Calculated properties

With DD-RSH-CAM, we obtain for pyrite-type SiN$_{2}$ a computed widest gap near the Fermi level of 7.497 eV and a computed gap between filled and empty levels of 7.497 eV. With AM05, we obtain for AgCuZnGeTe$_{4}$ [#82] a density of states within about 0.4 eV of the Fermi level of 0.191 states/eV per atom. Calculations on V$_\text{Tl}^{0}$ (site 2 of 2) in RbYTl$_{2}$Cl$_{6}$ [#146] (30-atom supercell) with r2SCAN meta-GGA yield a largest spin moment on one atom of 0.171 μB. Calculations on V$_\text{S}^{0}$ in ZrAg$_{3}$S$_{4}$ [#215] (32-atom cell, chemical potentials of the pure elements) with r2SCAN meta-GGA yield a defect formation energy of 1.26 eV. Calculations on Hf5Fe4Al [P4/mmm] with DFT (PBEsol) yield a lattice constant a of 3.113 Å, a lattice constant c of 16.10 Å, a density of 12.17 g/cm³, a mean distance to the nearest neighbour of 2.697 Å and a shortest distance between two atoms of 2.658 Å. Calculations on V$_\text{Cl}^{0}$ (next to 3 Cd) in a sheet of MgCd$_{2}$Cl$_{6}$ (27-atom supercell) with DFT-LDA (remark: doubtful) yield an electron affinity of 5.36 eV. With HSE06 hybrid DFT, we obtain for Cu$_{2}$TeSe$_{3}$ [#9] a computed widest gap near the Fermi level of 1.422 eV and a computed gap between filled and empty levels of 1.422 eV. Calculations on CaPt$_{3}$Al$_{2}$ [#191] with vdW-DF2 yield an elastic constant C44 of 48.05 GPa, a Poisson's ratio (Hill average) of 0.296, a longitudinal speed of sound in a polycrystal of 4.283 km/s, a transverse speed of sound in a polycrystal of 2.306 km/s and an elastic Debye temperature of 285.7 K. With PBEsol+DMFT, we obtain for the (110) surface of Ir3Rh2 [I4/mmm] (3.8 Å film) a largest lasting moment of a d shell in the paramagnet of 0.179 μB, a largest instantaneous moment of a d shell of 1.304 μB and a mass enhancement of the quasiparticles of 1.096. With HSE06 hybrid DFT, we obtain for a neutral Ar interstitial in Ta4Ni5Sn5 [I-4] (28-atom cell) a computed widest gap near the Fermi level of 0.525 eV and a computed gap between filled and empty levels of 0.525 eV. Calculations on Sn$_\text{Ti}$ in TiAu$_{2}$ [#139] (doped with 20% tin) with HSE06 hybrid DFT yield a density of states within about 0.4 eV of the Fermi level of 0.237 states/eV per atom, a spin polarisation near the Fermi level of 5.00 %, a net spin moment of the cell of 3.982 μB and a largest spin moment on one atom of 0.922 μB. With r2SCAN meta-GGA, we obtain for V$_\text{Ge}^{0}$ in Y$_{6}$Ge$_{2}$SbSe$_{3}$ [#2] (36-atom supercell) a mean outward shift of the defect site's first shell of neighbours of 0.101 Å and a largest shift of a host atom of 0.154 Å. Calculations on triclinic WTiMo2Se7S [P1] (intermediate pair configuration) with rVV10 yield a density of states within about 0.4 eV of the Fermi level of 0.388 states/eV per atom. Calculations on HfZrBi [#62] with SevenNet-l3i5 (machine-learned potential) yield a shear modulus (Hill average) of 26.99 GPa, a Young's modulus (Hill average) of 74.10 GPa, a Poisson's ratio (Hill average) of 0.373, a longitudinal speed of sound in a polycrystal of 3.465 km/s, a transverse speed of sound in a polycrystal of 1.560 km/s and an elastic Debye temperature of 181.9 K. Calculations on Ba$_{3}$MoO$_{6}$ [#12] with PET-OMat-S (machine-learned potential) yield a bulk modulus of 89 GPa. Calculations on the (110) surface of Rb2LiAlH6 [Fm-3m] (8.4 Å film) with TM yield an ionization potential of 4.40 eV. With DFT-LDA, we obtain for Y$_{2}$FeAl$_{2}$Ga$_{4}$ [#139] (remark: doubtful: it includes the strain energy of another functional's geometry) an energy of formation of -0.55 eV per atom. Calculations on Zn substituting for Al (12-fold site) in ZrCu4Al8 [C2/m] (1 in 16) with HSEsol yield a density of states within about 0.4 eV of the Fermi level of 0.255 states/eV per atom. Calculations on MgYAuAg [#216] with DFT (PBEsol) yield a lattice constant a of 6.859 Å, a density of 8.605 g/cm³, a mean distance to the nearest neighbour of 2.970 Å and a shortest distance between two atoms of 2.970 Å. Calculations on a vanadium dopant on an In site in TiAl3-type Pd$_{3}$In (1 out of 8) with r2SCAN meta-GGA yield a lattice constant a of 4.080 Å, a lattice constant c of 7.605 Å, a mean distance from the doped site to its 12 nearest neighbours of 2.772 Å and a change in volume per atom of -0.961 %. With r²SCAN+D3(BJ), we obtain for a neutral Cu-on-Ag antisite in AgCu4In [F-43m] (24-atom cell) a density of states within about 0.4 eV of the Fermi level of 0.338 states/eV per atom. Calculations on a neutral V-on-Mo antisite (next to 8 Mo) in VMo6 [R-3m] (28-atom cell, Mo-rich) with MACE-MPA-0 (machine-learned potential) yield a defect formation energy of 0.12 eV. Calculations on Si$_{6}$C$_{5}$Ge [#21] with TASK yield a computed widest gap near the Fermi level of 0.597 eV and a computed gap between filled and empty levels of 0.597 eV. Calculations on Mo$_\text{W}$ in WAlO$_{4}$ [#65] (1 out of 4) with WC (remark: doubtful: it includes the strain energy of another functional's geometry) yield a substitution energy of 0.38 eV. With BEEF-vdW, we obtain for Si substituting for Sb in FrNa2SbS4 [I-42m] (1 in 4) a computed widest gap near the Fermi level of 2.068 eV and a computed gap between filled and empty levels of 0.000 eV. With DFT (PBEsol), we obtain for the (001) surface plane of Co$_{8}$Au [#139] (d$_{slab}$ = 5.3 Å) a surface energy of 2.70 J/m². With HSE06 hybrid DFT, we obtain for Br$_\text{F}$ (site 1 of 6) in MgScAg$_{2}$F$_{7}$ [#44] (1 out of 28) a computed widest gap near the Fermi level of 3.559 eV and a computed gap between filled and empty levels of 3.559 eV. With WC, we obtain for HfZr2TiSi8 [Amm2] a density of states within about 0.4 eV of the Fermi level of 0.308 states/eV per atom. With r2SCAN meta-GGA, we obtain for V$_\text{Ag}^{0}$ in Ca$_{2}$RuAgO$_{6}$ [#146] (40-atom supercell) a mean outward shift of the defect site's first shell of neighbours of 0.066 Å and a largest shift of a host atom of 0.188 Å. Calculations on the (100) surface plane of MgLaY [#107] (d$_{slab}$ = 9.4 Å) with DFT (PBEsol) yield a surface energy of 0.94 J/m². With r²SCAN+D3(BJ)-ATM, we obtain for a neutral K interstitial in K2AuSb [Cmcm] (32-atom cell) (remark: doubtful: the moment doesn't fit the electron count, so bands are partly filled on this k-mesh) a net spin moment of the cell of 0.501 μB and a largest spin moment on one atom of 0.060 μB. Calculations on Li$_\text{Mg}$ (site 1 of 2) in Mg$_{3}$Pt$_{12}$Au [#123] (1 out of 6) with BEEF-vdW yield a substitution energy of 0.77 eV.